Simulation summary

Compound, Case, Functional, Remark, Result
"Si(100)-(2×1), with one H on each dimer atom", "etch step (*Si)2(*SiH)SnH + H(g) → (*Si)2SnH2 + *SiH• (H• breaking the Sn-Si dimer bond, from the Sn side; Sn in place of the reacting Si atom), 1.18 nm² cell", r²SCAN+rVV10, -, "zero-point energy difference, product minus isolated reactants 0.14 eV"
"otherwise clean Si0.5Ge0.5(001)-2×1, strained to the lattice of Si (−2.0%)", "reaction GeH3* → GeH2* + H* (decomposition of an adsorbed fragment; the group's H moves to a surface Si atom that is three or more bonds from its site, and its Ge atom bonds to a surface Ge atom that is two bonds from its site) at the two atoms of one dimer (Si-GeH3 and Si-H), 2.36 nm² cell", r²SCAN+rVV10, "a state with two lone dangling bonds may have a lower, spin-polarized form; one random arrangement of the alloy; the reference surface relaxed to a lower form", zero-point energy correction to the reaction energy 0.01 eV